DFT results

HSE06 run on alpha-Al2O3 in R-3c, P on Al's site, charge +1, spin 1/2, about C3 symmetry, nucleus: Al with 6 O at 1.84 to 1.96 Å, 3.17 Å from the atom with the most spin, mean of 3 alike (remark: this charge is never the stable one; the isotropic part lacks core polarization) finished: principal ²⁷Al hyperfine value (smallest in size) = 2.83 MHz, principal ²⁷Al hyperfine value (middle in size) = 3.14 MHz, principal ²⁷Al hyperfine value (largest in size) = 4.75 MHz
HSE06 run on wurtzite AlN, Si_Al center, charge 0, spin 1/2, about Cs symmetry, nucleus: Al with 4 N at 1.88 to 1.95 Å, 2.85 Å from the atom with the most spin, mean of 2 alike (remark: this charge is never the stable one; the isotropic part lacks core polarization) finished: principal ²⁷Al hyperfine value (smallest in size) = 1.09 MHz, principal ²⁷Al hyperfine value (middle in size) = 1.25 MHz, principal ²⁷Al hyperfine value (largest in size) = 25.6 MHz